P on the Se site in orthorhombic Cs2MnSe2 in Ibam, orthorhombic (1 out of 12) was studied in PBEsol (remark: not the ground state), where its total spin magnetic moment of the cell equals 29 μ_B and its largest local magnetic moment (spin contribution) equals 4.226 μ_B. Ni substituting for Co in a sheet of AuCoF6 (1 in 4) was studied in HSE06 (remark: doubtful: two programs disagree under PBEsol), where its total spin magnetic moment of the cell equals 13 μ_B. Within LDA, Ge on the S site in chalcopyrite CuGaS2 (1 out of 16) is found to have a total spin magnetic moment of the cell of 0.000 μ_B and a largest local magnetic moment (spin contribution) of 0.000 μ_B. Within N12, Li on the C site in cubic SiC2N4 in Pn-3m, cubic (1 out of 16) is found to have a total spin magnetic moment of the cell of 3 μ_B and a largest local magnetic moment (spin contribution) of 0.940 μ_B. Te substituting for Nb in tetragonal YNbO4 in I41/a (25% Te) was studied in HSE06, where its total spin magnetic moment of the cell equals 1 μ_B. Sb on the Al site in 3C-AlN (1 out of 27) was studied in BLYP+U, where its total spin magnetic moment of the cell equals 0.002 μ_B and its largest local magnetic moment (spin contribution) equals 0.000 μ_B. A neutral F-site vacancy (site 5 of 6) in triclinic CaTl2HgF6 in P1, triclinic (30-atom supercell) was studied in LDA (remark: doubtful: a missing or small moment may come from starting with too little spin, or none), where its total spin magnetic moment of the cell equals 0.000 μ_B and its largest local magnetic moment (spin contribution) equals 0.000 μ_B. Li on the Cu site in monoclinic H2CuSe2O6 in P21/c, monoclinic (1 out of 4) was studied in r²SCAN+rVV10 (remark: not the ground state), where its total spin magnetic moment of the cell equals 2 μ_B and its largest local magnetic moment (spin contribution) equals 0.629 μ_B. Bi on the S site (site 1 of 6) in trigonal MgCd2S3 in P3m1, trigonal (1 out of 18) was studied in revTPSS, where its total spin magnetic moment of the cell equals 1 μ_B and its largest local magnetic moment (spin contribution) equals 0.479 μ_B. Sn on the As site in orthorhombic InGa3P2As2 in Amm2, orthorhombic (1 out of 8) was studied in r²SCAN+D3(BJ) (remark: doubtful), where its total spin magnetic moment of the cell equals 0.222 μ_B and its largest local magnetic moment (spin contribution) equals 0.032 μ_B. Neutral Li at an interstitial site in monoclinic In2GaBP4 in Pm, monoclinic (32-atom supercell) was studied in r²SCAN+rVV10 (remark: doubtful: the moment doesn't fit the electron count, so bands are partly filled on this k-mesh), where its total spin magnetic moment of the cell equals 0.843 μ_B and its largest local magnetic moment (spin contribution) equals 0.244 μ_B. A neutral O vacancy (site 1 of 2) in Pb2CoTeO6 in C2/m (30-atom cell) was studied in r²SCAN+rVV10, where its total spin magnetic moment of the cell equals 9 μ_B and its largest local magnetic moment (spin contribution) equals 2.611 μ_B.